First-principles data

crystal; symmetry; case; method; result; measured
CaPd3P2; C2/m; -; r2SCAN meta-GGA; "ρ 7.02 g cm⁻³; energy relative to competing phases 31 meV per atom; atomisation energy per atom 4.36 eV atom⁻¹; Fermi-level density of states 0.45 per eV per atom"; -
MnRu2Al3; P4/mmm; -; r2SCAN meta-GGA; "ρ 6.85 g cm⁻³; energy relative to competing phases 13 meV per atom; atomisation energy per atom 5.08 eV atom⁻¹; Fermi-level density of states 0.26 per eV per atom"; -
norbergite (Mg₃SiO₄F₂); -; -; r2SCAN meta-GGA; "ρ 3.21 g cm⁻³; energy relative to competing phases -5 meV per atom; atomisation energy per atom 5.61 eV atom⁻¹"; density 3.194 g/cm³ (fluor-norbergite, X-ray density)
BiYCa₂O₆; #146; -; r2SCAN meta-GGA; "ρ 5.52 g cm⁻³; energy relative to competing phases 0 meV per atom; atomisation energy per atom 5.42 eV atom⁻¹"; -
PtY₂La; #62; spin polarization neglected; r2SCAN meta-GGA; "ρ 7.22 g cm⁻³; atomisation energy per atom 5.18 eV atom⁻¹; Fermi-level density of states 0.93 per eV per atom"; -
α-beryllia; -; -; r2SCAN meta-GGA; "ρ 3.03 g cm⁻³; energy relative to competing phases -2964 meV per atom; atomisation energy per atom 6.30 eV atom⁻¹"; density 3.01 g/cm³ (wurtzite, X-ray density), cohesive energy 281 kcal/mol
SiC₄H₈Br₄; #11; -; r2SCAN meta-GGA; "ρ 1.94 g cm⁻³; energy relative to competing phases 75 meV per atom; atomisation energy per atom 3.83 eV atom⁻¹"; -
CdSb₂; #98; -; r2SCAN meta-GGA; "ρ 6.11 g cm⁻³; energy relative to competing phases 8 meV per atom; atomisation energy per atom 2.11 eV atom⁻¹"; -
K2Ca3Br8; C2/m; -; r2SCAN+rVV10; "ρ 3.00 g cm⁻³; energy relative to competing phases 25 meV per atom; atomisation energy per atom 3.76 eV atom⁻¹"; -
CdNaRbO₂; #15; -; r2SCAN meta-GGA; "ρ 4.68 g cm⁻³; energy relative to competing phases -16 meV per atom; atomisation energy per atom 3.03 eV atom⁻¹"; -
Ga₂Cu₂Te₃Se; #5; -; r2SCAN+rVV10; "ρ 5.92 g cm⁻³; energy relative to competing phases 12 meV per atom; atomisation energy per atom 3.42 eV atom⁻¹"; -
MnPt; P4/mmm; -; r2SCAN meta-GGA; "ρ 14.13 g cm⁻³; energy relative to competing phases -172 meV per atom; atomisation energy per atom 5.21 eV atom⁻¹; Fermi-level density of states 0.09 per eV per atom"; -
In₃Te₂; #166; -; r2SCAN meta-GGA; "ρ 6.44 g cm⁻³; energy relative to competing phases 39 meV per atom; atomisation energy per atom 2.69 eV atom⁻¹; Fermi-level density of states 0.34 per eV per atom"; -
MnAgAs₂O₇; #5; -; r2SCAN+U; "ρ 5.09 g cm⁻³; energy relative to competing phases 24 meV per atom"; -
CaFe2O4-type strontium indate; -; -; r2SCAN meta-GGA; "ρ 6.81 g cm⁻³; energy relative to competing phases -65 meV per atom; atomisation energy per atom 4.81 eV atom⁻¹"; -
SnCoY; #62; -; r2SCAN meta-GGA; "ρ 7.00 g cm⁻³; energy relative to competing phases 66 meV per atom; atomisation energy per atom 4.54 eV atom⁻¹; Fermi-level density of states 0.53 per eV per atom"; -
rhombohedral AlBiO₃; -; -; r2SCAN+rVV10; "ρ 8.59 g cm⁻³; energy relative to competing phases 29 meV per atom; atomisation energy per atom 5.29 eV atom⁻¹"; density 8.201 g/cm³ (perovskite, from unit-cell volume)
GaMoRu₂; #225; -; r2SCAN meta-GGA; "ρ 10.79 g cm⁻³; energy relative to competing phases 63 meV per atom; atomisation energy per atom 5.44 eV atom⁻¹; Fermi-level density of states 0.54 per eV per atom"; -
Ba2Sc2O5; Pbam; -; r2SCAN+rVV10; "ρ 5.30 g cm⁻³; energy relative to competing phases 21 meV per atom; atomisation energy per atom 6.50 eV atom⁻¹"; -
calcite-type scandium borate; -; -; SCAN; ρ 3.46 g cm⁻³; density 3.45 g/cm³ (calcite type)
Mn₃Mg₂O₇; #2; -; r2SCAN meta-GGA; "ρ 4.27 g cm⁻³; energy relative to competing phases 46 meV per atom; atomisation energy per atom 5.10 eV atom⁻¹"; -
defect chalcopyrite mercury gallium selenide; -; -; r2SCAN+rVV10; "ρ 6.10 g cm⁻³; energy relative to competing phases -28 meV per atom; atomisation energy per atom 3.11 eV atom⁻¹"; density 6.18 g/cm³ (defect chalcopyrite)
AsTeBr; #12; -; r2SCAN+rVV10; "ρ 5.47 g cm⁻³; energy relative to competing phases 20 meV per atom; atomisation energy per atom 2.58 eV atom⁻¹"; -
Sn₂TiO₆; #60; spin polarization neglected; r2SCAN meta-GGA; "ρ 6.23 g cm⁻³; atomisation energy per atom 5.47 eV atom⁻¹"; -
CdY₃N; #74; -; r2SCAN meta-GGA; "ρ 5.85 g cm⁻³; energy relative to competing phases -57 meV per atom; atomisation energy per atom 4.65 eV atom⁻¹; Fermi-level density of states 0.13 per eV per atom"; -
SnCaSe₂; #123; -; r2SCAN+rVV10; "ρ 4.98 g cm⁻³; energy relative to competing phases 24 meV per atom; atomisation energy per atom 4.15 eV atom⁻¹; Fermi-level density of states 0.00 per eV per atom"; -
P₄Se₅; #33; -; r2SCAN+D4; "ρ 3.55 g cm⁻³; energy relative to competing phases 9 meV per atom"; -
beta-bismuth(III) oxide; -; -; r2SCAN meta-GGA; "ρ 8.91 g cm⁻³; energy relative to competing phases 8 meV per atom; atomisation energy per atom 3.89 eV atom⁻¹"; "density 9.14 g/cm³ (β, tetragonal); Bi2O3 (P21/c): cohesive energy 3.61 eV per atom (heats of formation)"
InBiTe; #164; -; r2SCAN+rVV10; "ρ 6.86 g cm⁻³; energy relative to competing phases 37 meV per atom; atomisation energy per atom 2.83 eV atom⁻¹; Fermi-level density of states 0.04 per eV per atom"; -
ZnTb; #221; -; GGA-PBEsol; "ρ 8.57 g cm⁻³; energy relative to competing phases -18 meV per atom; Fermi-level density of states 1.29 per eV per atom"; -
RhMn₅As₃; #38; -; r2SCAN meta-GGA; "ρ 7.17 g cm⁻³; energy relative to competing phases 19 meV per atom; atomisation energy per atom 3.78 eV atom⁻¹; Fermi-level density of states 0.17 per eV per atom"; -
Sr₂FeC₂N₂; #72; -; r2SCAN meta-GGA; "ρ 4.71 g cm⁻³; energy relative to competing phases 9 meV per atom; atomisation energy per atom 5.33 eV atom⁻¹"; -